We ran r²SCAN on an O atom (bonded to 2 In, 1 Ga and 1 Zn; 2.63 Å from the defect) at an O vacancy holding one H (charge -1; as H on metal; the missing O was bonded to 1 In, 1 Ga and 1 Zn; nearest metals Zn at 1.8 Å, In at 2.4 Å, Ga at 2.8 Å, In at 2.9 Å and Zn at 3.0 Å) in amorphous InGaZnO4 of low density (5.53 g/cm³) (remark: such values missed their lab check; a learned potential made the glass; metals trap two of the electrons, and in HSE06 such forms are almost never as stable as charge +1; includes a lasting rearrangement of the glass) and found that its nuclear quadrupole coupling constant C_Q of ¹⁷O is -2.08 MHz and its ηQ is 0.59.